Relaxed structures from a DFT study of SiICH3 adsorbed on Cu(111)

They can include metastable forms and reference structures, such as a clean host or a free molecule. Learned potentials proposed many of the starting structures, and made any amorphous part.

A slab (CCu64H3ISi), relaxed in rev-vdW-DF2 with the first 32 atoms held:
70
Lattice="10.2041 0 0 -5.102 8.837 0 0 0 25" pbc="T T F"
Cu 1.276 0.736 6
Cu 3.826 0.736 6
Cu 6.378 0.736 6
Cu 8.929 0.736 6
Cu 0 2.946 6
Cu 2.551 2.946 6
Cu 5.102 2.946 6
Cu 7.653 2.946 6
Cu -1.276 5.155 6
Cu 1.275 5.155 6
Cu 3.826 5.155 6
Cu 6.378 5.155 6
Cu -2.551 7.364 6
Cu 0 7.364 6
Cu 2.551 7.364 6
Cu 5.102 7.364 6
Cu 0 0 8.083
Cu 2.551 0 8.083
Cu 5.102 0 8.083
Cu 7.653 0 8.083
Cu -1.276 2.209 8.083
Cu 1.275 2.209 8.083
Cu 3.826 2.209 8.083
Cu 6.378 2.209 8.083
Cu -2.551 4.418 8.083
Cu 0 4.418 8.083
Cu 2.551 4.418 8.083
Cu 5.102 4.418 8.083
Cu -3.827 6.628 8.083
Cu -1.276 6.628 8.083
Cu 1.276 6.628 8.083
Cu 3.826 6.628 8.083
Cu -0.041 1.492 10.129
Cu 7.632 1.487 10.135
Cu 1.248 3.704 10.135
Cu 3.796 3.7 10.147
Cu 6.353 3.697 10.143
Cu 2.521 5.911 10.14
Cu 5.074 5.911 10.145
Cu 3.79 8.121 10.135
Cu 2.511 1.486 10.161
Cu 5.082 1.485 10.16
Cu -1.304 3.71 10.166
Cu -2.567 5.905 10.177
Cu -0.041 5.906 10.178
Cu -3.848 8.118 10.177
Cu -1.306 8.11 10.168
Cu 1.23 8.111 10.181
Cu 8.877 0.677 12.214
Cu 3.789 0.781 12.202
Cu 6.347 0.767 12.235
Cu 0.055 3.012 12.197
Cu 2.537 2.974 12.22
Cu 5.044 2.972 12.218
Cu 7.542 2.985 12.216
Cu 1.279 5.182 12.198
Cu 3.789 5.176 12.223
Cu 6.303 5.172 12.2
Cu -2.634 7.407 12.248
Cu 2.519 7.361 12.209
Cu 5.047 7.369 12.21
Cu 1.211 0.783 12.251
Cu -1.316 5.123 12.31
Cu -0.007 7.403 12.253
Si -1.264 2.241 13.851
I -1.336 6.764 14.491
C -1.303 2.306 15.726
H 8.029 1.755 16.106
H -0.388 1.854 16.135
H -1.365 3.353 16.061

A slab (CCu64H3ISi), relaxed in rev-vdW-DF2 with the first 32 atoms held:
70
Lattice="10.2041 0 0 -5.102 8.837 0 0 0 25" pbc="T T F"
Cu 1.276 0.736 6
Cu 3.826 0.736 6
Cu 6.378 0.736 6
Cu 8.929 0.736 6
Cu 0 2.946 6
Cu 2.551 2.946 6
Cu 5.102 2.946 6
Cu 7.653 2.946 6
Cu -1.276 5.155 6
Cu 1.275 5.155 6
Cu 3.826 5.155 6
Cu 6.378 5.155 6
Cu -2.551 7.364 6
Cu 0 7.364 6
Cu 2.551 7.364 6
Cu 5.102 7.364 6
Cu 0 0 8.083
Cu 2.551 0 8.083
Cu 5.102 0 8.083
Cu 7.653 0 8.083
Cu -1.276 2.209 8.083
Cu 1.275 2.209 8.083
Cu 3.826 2.209 8.083
Cu 6.378 2.209 8.083
Cu -2.551 4.418 8.083
Cu 0 4.418 8.083
Cu 2.551 4.418 8.083
Cu 5.102 4.418 8.083
Cu -3.827 6.628 8.083
Cu -1.276 6.628 8.083
Cu 1.276 6.628 8.083
Cu 3.826 6.628 8.083
Cu -0.041 1.492 10.13
Cu 7.632 1.487 10.135
Cu 1.248 3.704 10.135
Cu 3.796 3.7 10.147
Cu 6.353 3.697 10.142
Cu 2.521 5.911 10.14
Cu 5.074 5.911 10.145
Cu 3.79 8.122 10.136
Cu 2.51 1.486 10.161
Cu 5.082 1.486 10.16
Cu -1.304 3.71 10.166
Cu -2.567 5.905 10.177
Cu -0.041 5.906 10.179
Cu -3.848 8.119 10.177
Cu -1.306 8.11 10.168
Cu 1.23 8.111 10.181
Cu 8.876 0.678 12.217
Cu 3.788 0.781 12.202
Cu 6.346 0.767 12.235
Cu 0.055 3.012 12.197
Cu 2.537 2.975 12.22
Cu 5.044 2.972 12.218
Cu 7.541 2.985 12.215
Cu 1.279 5.183 12.198
Cu 3.789 5.176 12.223
Cu 6.303 5.172 12.2
Cu -2.634 7.407 12.248
Cu 2.519 7.362 12.21
Cu 5.046 7.369 12.21
Cu 1.211 0.782 12.25
Cu -1.316 5.122 12.31
Cu -0.007 7.403 12.254
Si -1.265 2.246 13.851
I -1.335 6.763 14.491
C -1.307 2.321 15.727
H -0.514 1.684 16.145
H 7.924 1.969 16.097
H -1.149 3.357 16.06
